Simulation summary

Ca3PBrCl2 (P4/mmm, tetragonal) by GGA-PBEsol -> longitudinal speed of sound in a polycrystal 5.392 km/s, transverse speed of sound in a polycrystal 3.187 km/s, elastic Debye temperature 353.5 K
V5InBC (Imm2, orthorhombic) by GGA-PBEsol -> longitudinal speed of sound in a polycrystal 6.811 km/s, transverse speed of sound in a polycrystal 3.531 km/s, elastic Debye temperature 511.6 K
CrMnRuAs (F-43m) by PET-OMat-S (machine-learned potential) -> longitudinal speed of sound in a polycrystal 4.941 km/s, transverse speed of sound in a polycrystal 2.779 km/s, elastic Debye temperature 392.1 K
cubic antiperovskite Sr3SnO by GGA-PBEsol -> longitudinal speed of sound in a polycrystal 4.481 km/s, transverse speed of sound in a polycrystal 2.772 km/s, elastic Debye temperature 305.2 K
iron dinitride (Pnnm, orthorhombic) by GGA-PBEsol -> longitudinal speed of sound in a polycrystal 9.845 km/s, transverse speed of sound in a polycrystal 5.874 km/s, elastic Debye temperature 995.5 K
Mg4La2PdPt (Amm2, orthorhombic) by HSE -> longitudinal speed of sound in a polycrystal 4.024 km/s, transverse speed of sound in a polycrystal 2.165 km/s, elastic Debye temperature 250.7 K
InAlGaN3 (Pmn21) by PET-MAD-S 1.6+D3(BJ) (machine-learned potential) -> longitudinal speed of sound in a polycrystal 7.274 km/s, transverse speed of sound in a polycrystal 4.039 km/s, elastic Debye temperature 582.1 K
Cs2GeBr3Cl2I (Cm, monoclinic) by GGA-PBEsol -> longitudinal speed of sound in a polycrystal 2.133 km/s, transverse speed of sound in a polycrystal 1.204 km/s, elastic Debye temperature 123.1 K